Simulation summary

## amorphous oxide of In and Ga in the atomic ratio 1:5, O atom (bonded to 2 Ga; 2.84 Å from the defect) at an O vacancy holding two H (charge 0; as two H on metals; the missing O was bonded to 1 In and 2 Ga; nearest metals Ga at 1.6 Å, Ga at 2.1 Å, In at 2.4 Å, Ga at 3.2 Å and Ga at 3.6 Å)
LAK on r2SCAN geometries results
remark: such values missed their lab check; a learned potential made the glass
electric quadrupole coupling constant C_Q of the O-17 nucleus: -4.50 MHz

## a-InGaZnO (In:Ga:Zn = 3:2:1), O atom (bonded to 1 Ga and 3 Zn at 1.88 to 2.05 Å), quenched structure 8, no defects
HSE06 on r2SCAN geometries results
remark: such values missed their lab check; a learned potential made the glass
electric quadrupole coupling constant C_Q of the O-17 nucleus: -2.24 MHz

## amorphous In-Ga-Zn oxide (In:Ga:Zn = 1:4:1), O atom (bonded to 3 Ga at 1.82 to 1.97 Å), defect-free, quenched sample 6
HSE06 on r2SCAN geometries results
remark: such values missed their lab check; a learned potential made the glass
electric quadrupole coupling constant C_Q of the O-17 nucleus: 5.63 MHz

## amorphous oxide of Ga and Zn in the atomic ratio 2:1, O atom (bonded to 2 Ga at 1.79 to 1.82 Å), quenched structure 4, no defects
HSE06 on r2SCAN geometries results
remark: such values missed their lab check; a learned potential made the glass
electric quadrupole coupling constant C_Q of the O-17 nucleus: 5.53 MHz

## a-InGaZnO (In:Ga:Zn = 3:1:2), O atom (bonded to 1 In and 2 Zn; 3.20 Å from the defect) at interstitial H (charge -1; as a hydroxyl; nearest metals Ga at 2.4 Å, Ga at 2.5 Å, In at 2.6 Å, In at 2.7 Å and Zn at 3.2 Å)
r²SCAN results
remark: such values missed their lab check; a learned potential made the glass; it may ionize in a larger cell; metals trap two of the electrons, and in HSE06 such forms are almost never as stable as charge +1
electric quadrupole coupling constant C_Q of the O-17 nucleus: 2.42 MHz
η (EFG): 0.58

## amorphous oxide of In and Ga in the atomic ratio 2:1, O atom (bonded to 2 In and 1 Ga at 1.87 to 2.21 Å), quenched structure 4, no defects
HSE06 on r2SCAN geometries results
remark: such values missed their lab check; a learned potential made the glass
electric quadrupole coupling constant C_Q of the O-17 nucleus: 3.10 MHz

## amorphous oxide of In and Zn in the atomic ratio 1:2, O atom (bonded to 1 In and 3 Zn; 3.81 Å from the defect) at an O vacancy with one H 2.9 Å away (charge -1; as H on metal; the missing O was bonded to 4 Zn; the metals nearest to the vacant site are Zn at 1.5 Å, Zn at 1.6 Å, Zn at 1.8 Å, Zn at 2.3 Å and Zn at 3.2 Å)
HSE06 on r2SCAN geometries results
remark: such values missed their lab check; a learned potential made the glass; it may ionize in a larger cell; metals trap two of the electrons, and in HSE06 such forms are almost never as stable as charge +1; the sign means little, as η is near 1
electric quadrupole coupling constant C_Q of the O-17 nucleus: 2.87 MHz

## amorphous oxide of Ga and Zn in the atomic ratio 1:2, O atom (bonded to 3 Zn; to 1 Ga and 2 Zn without the defect; 1.46 Å from the defect) at interstitial H (charge -1; as a hydroxyl; nearest metals Ga at 2.4 Å, Zn at 2.5 Å, Zn at 2.5 Å, Zn at 2.7 Å and Zn at 2.7 Å)
r²SCAN results
remark: such values missed their lab check; a learned potential made the glass; metals trap two of the electrons, and in HSE06 such forms are almost never as stable as charge +1; includes a lasting rearrangement of the glass
electric quadrupole coupling constant C_Q of the O-17 nucleus: -3.12 MHz
η (EFG): 0.74

## amorphous Ga-Zn oxide (Ga:Zn = 5:1), O atom (bonded to 3 Ga; 3.84 Å from the defect) at an O vacancy (charge 0; the missing O was bonded to 1 Ga and 2 Zn; nearest metals Ga at 1.5 Å, Zn at 1.6 Å, Zn at 2.5 Å, Ga at 3.2 Å and Ga at 3.5 Å)
HSE06 on r2SCAN geometries results
remark: such values missed their lab check; a learned potential made the glass
electric quadrupole coupling constant C_Q of the O-17 nucleus: 4.25 MHz

## a-InGaZnO (In:Ga:Zn = 1:2:1), O atom (bonded to 1 In, 1 Ga and 1 Zn; 3.09 Å from the defect) at an O vacancy (charge 0; the missing O was bonded to 1 In, 1 Ga and 1 Zn; nearest metals In at 1.3 Å, Ga at 1.7 Å, Zn at 3.2 Å, In at 3.4 Å and Zn at 3.5 Å)
HSE06 on r2SCAN geometries results
remark: such values missed their lab check; a learned potential made the glass; includes a lasting rearrangement of the glass
electric quadrupole coupling constant C_Q of the O-17 nucleus: 4.72 MHz

## amorphous In-Ga-Zn oxide (In:Ga:Zn = 5:1:3), O atom (bonded to 1 In, 1 Ga and 2 Zn at 1.93 to 2.27 Å), defect-free, quenched sample 5
r²SCAN results
remark: such values missed their lab check; a learned potential made the glass
electric quadrupole coupling constant C_Q of the O-17 nucleus: 2.18 MHz
η (EFG): 0.57

## amorphous In-Zn oxide (In:Zn = 5:1), O atom (bonded to 3 In; 3.56 Å from the defect) at an O vacancy (charge +2; the missing O was bonded to 4 In; nearest metals In at 2.3 Å, In at 2.7 Å, In at 2.7 Å, In at 2.8 Å and In at 3.4 Å)
LAK on r2SCAN geometries results
remark: such values missed their lab check; a learned potential made the glass
electric quadrupole coupling constant C_Q of the O-17 nucleus: 2.33 MHz

## a-InGaZnO (In:Ga:Zn = 2:3:1), O atom (bonded to 2 In and 1 Ga; 2.74 Å from the defect) at an O vacancy (charge +2; the missing O was bonded to 2 In and 2 Ga; nearest metals Ga at 2.2 Å, In at 2.4 Å, In at 2.5 Å, Ga at 3.0 Å and Ga at 3.3 Å)
r²SCAN results
remark: such values missed their lab check; a learned potential made the glass
electric quadrupole coupling constant C_Q of the O-17 nucleus: 4.79 MHz
η (EFG): 0.83

## amorphous oxide of In and Ga in the atomic ratio 1:2, O atom (bonded to 1 In and 2 Ga; 2.67 Å from the defect) at an O vacancy (charge 0; the missing O was bonded to 3 Ga; nearest metals Ga at 1.4 Å, Ga at 1.6 Å, Ga at 2.3 Å, In at 3.2 Å and In at 3.7 Å)
LAK on r2SCAN geometries results
remark: such values missed their lab check; a learned potential made the glass; includes a lasting rearrangement of the glass
electric quadrupole coupling constant C_Q of the O-17 nucleus: 4.93 MHz

## amorphous oxide of Ga and Zn in the atomic ratio 1:1, O atom (bonded to 2 Ga and 2 Zn at 1.91 to 2.13 Å), quenched structure 8, no defects
HSE06 on r2SCAN geometries results
remark: such values missed their lab check; a learned potential made the glass
electric quadrupole coupling constant C_Q of the O-17 nucleus: -3.56 MHz

## amorphous oxide of In and Zn in the atomic ratio 1:5, O atom (bonded to 1 In and 3 Zn; 3.67 Å from the defect) at an O vacancy (charge +2; the missing O was bonded to 4 Zn; nearest metals Zn at 1.9 Å, Zn at 1.9 Å, Zn at 2.1 Å, Zn at 2.3 Å and Zn at 3.4 Å)
LAK on r2SCAN geometries results
remark: such values missed their lab check; a learned potential made the glass; includes a lasting rearrangement of the glass
electric quadrupole coupling constant C_Q of the O-17 nucleus: -2.39 MHz

## amorphous oxide of In and Zn in the atomic ratio 2:1, O atom (bonded to 4 In at 2.14 to 2.22 Å), quenched structure 8, no defects
r²SCAN results
remark: such values missed their lab check; a learned potential made the glass
electric quadrupole coupling constant C_Q of the O-17 nucleus: 2.03 MHz
η (EFG): 0.58

## non-crystalline Ga₂O₃, O atom (bonded to 3 Ga; 2.82 Å from the defect) at an O vacancy with one H 2.4 Å away (charge -1; as H on metal; the missing O was bonded to 4 Ga; the metals nearest to the vacant site are Ga at 1.2 Å, Ga at 1.5 Å, Ga at 3.2 Å, Ga at 3.4 Å and Ga at 3.4 Å)
r²SCAN results
remark: such values missed their lab check; a learned potential made the glass; metals trap two of the electrons
electric quadrupole coupling constant C_Q of the O-17 nucleus: 5.66 MHz
η (EFG): 0.28

## amorphous In-Zn oxide (In:Zn = 1:3), O atom (bonded to 1 In and 3 Zn; 2.96 Å from the defect) at an O vacancy holding one H (charge +1; as H on metal; the missing O was bonded to 1 In and 3 Zn; nearest metals Zn at 1.8 Å, In at 2.1 Å, Zn at 2.5 Å, Zn at 2.6 Å and Zn at 2.9 Å)
HSE06 on r2SCAN geometries results
remark: such values missed their lab check; a learned potential made the glass
electric quadrupole coupling constant C_Q of the O-17 nucleus: 4.15 MHz

## a-InGaZnO (In:Ga:Zn = 3:1:1), O atom (bonded to 1 In, 1 Ga and 1 Zn; 3.52 Å from the defect) at interstitial H (charge -1; as a hydroxyl; nearest metals In at 2.7 Å, In at 2.7 Å, In at 2.7 Å, In at 2.8 Å and Ga at 3.1 Å)
r²SCAN results
remark: such values missed their lab check; a learned potential made the glass; metals trap two of the electrons, and in HSE06 such forms are almost never as stable as charge +1; includes a lasting rearrangement of the glass
electric quadrupole coupling constant C_Q of the O-17 nucleus: 4.47 MHz
η (EFG): 0.67

## amorphous In-Ga-Zn oxide (In:Ga:Zn = 2:1:1), O atom (bonded to 1 In, 1 Ga and 1 Zn; 3.36 Å from the defect) at interstitial H (charge -1; as H on metal; nearest metals In at 1.8 Å, In at 1.9 Å, Zn at 2.7 Å, Zn at 3.0 Å and In at 3.2 Å)
LAK on r2SCAN geometries results
remark: such values missed their lab check; a learned potential made the glass; usually not the lowest form at this charge
electric quadrupole coupling constant C_Q of the O-17 nucleus: 3.95 MHz

## amorphous oxide of Ga and Zn in the atomic ratio 1:5, O atom (bonded to 1 Ga and 3 Zn; 2.59 Å from the defect) at an O vacancy (charge +2; the missing O was bonded to 1 Ga and 2 Zn; nearest metals Zn at 2.0 Å, Zn at 2.7 Å, Ga at 2.7 Å, Zn at 2.8 Å and Zn at 3.0 Å)
r²SCAN results
remark: such values missed their lab check; a learned potential made the glass; includes a lasting rearrangement of the glass
electric quadrupole coupling constant C_Q of the O-17 nucleus: 3.24 MHz
η (EFG): 0.72

## a-InGaZnO (In:Ga:Zn = 1:3:6), O atom (bonded to 2 Ga and 2 Zn; 3.47 Å from the defect) at an O vacancy holding one H (charge +1; as H on metal; the missing O was bonded to 1 Ga and 3 Zn; nearest metals Zn at 1.8 Å, Zn at 1.8 Å, Zn at 2.7 Å, Zn at 2.9 Å and Ga at 2.9 Å)
HSE06 on r2SCAN geometries results
remark: such values missed their lab check; a learned potential made the glass; includes a lasting rearrangement of the glass
electric quadrupole coupling constant C_Q of the O-17 nucleus: 1.25 MHz

## low-density non-crystalline InGaZnO₄ (mass density 5.53 g/cm³), O atom (of a hydroxyl; neighbours Ga at 1.95 Å (which has 4 O), Zn at 1.98 Å (4 O); H at 1.002 Å; 1.0 Å from the defect) at interstitial H (charge +1; as a hydroxyl; nearest metals Ga at 2.3 Å, Zn at 2.3 Å, Zn at 2.7 Å, Ga at 2.8 Å and In at 3.0 Å)
r²SCAN results
remark: such values missed their lab check; a learned potential made the glass
electric quadrupole coupling constant C_Q of the O-17 nucleus: 6.53 MHz
η (EFG): 0.20

## a-InGaZnO (In:Ga:Zn = 1:1:4), O atom (bonded to 1 In and 3 Zn; 2.95 Å from the defect) at an O vacancy holding one H (charge -1; as H on metal; the missing O was bonded to 1 In and 3 Zn; nearest metals Zn at 1.7 Å, Zn at 1.9 Å, Zn at 2.0 Å, In at 2.4 Å and Zn at 3.6 Å)
r²SCAN results
remark: such values missed their lab check; a learned potential made the glass; it may ionize in a larger cell; metals trap two of the electrons, and in HSE06 such forms are almost never as stable as charge +1; includes a lasting rearrangement of the glass; the sign means little, as η is near 1
electric quadrupole coupling constant C_Q of the O-17 nucleus: 1.65 MHz
η (EFG): 0.93

## amorphous oxide of In and Ga in the atomic ratio 1:1, O atom (bonded to 1 In and 2 Ga; 3.00 Å from the defect) at interstitial H (charge -1; as H on metal; nearest metals Ga at 1.7 Å, In at 1.9 Å, Ga at 2.9 Å, Ga at 3.0 Å and In at 3.5 Å)
LAK on r2SCAN geometries results
remark: such values missed their lab check; a learned potential made the glass; usually not the lowest form at this charge
electric quadrupole coupling constant C_Q of the O-17 nucleus: 4.85 MHz

## amorphous oxide of In and Zn in the atomic ratio 1:1, O atom (bonded to 1 In and 3 Zn; 3.75 Å from the defect) at an O vacancy holding one H (charge +1; as H on metal; the missing O was bonded to 1 In and 3 Zn; nearest metals Zn at 2.0 Å, In at 2.2 Å, Zn at 2.3 Å, In at 3.0 Å and Zn at 3.1 Å)
HSE06 on r2SCAN geometries results
remark: such values missed their lab check; a learned potential made the glass; includes a lasting rearrangement of the glass
electric quadrupole coupling constant C_Q of the O-17 nucleus: 2.10 MHz

## a-InGaZnO (In:Ga:Zn = 2:1:3), O atom (bonded to 1 Ga and 3 Zn; 3.13 Å from the defect) at an O vacancy holding two H (charge +2; as one H on metal and a hydroxyl; the missing O was bonded to 3 In and 1 Zn; nearest metals In at 2.1 Å, In at 2.1 Å, Zn at 2.5 Å, In at 2.6 Å and Zn at 3.2 Å)
r²SCAN results
remark: such values missed their lab check; a learned potential made the glass; the sign means little, as η is near 1
electric quadrupole coupling constant C_Q of the O-17 nucleus: -4.22 MHz
η (EFG): 0.97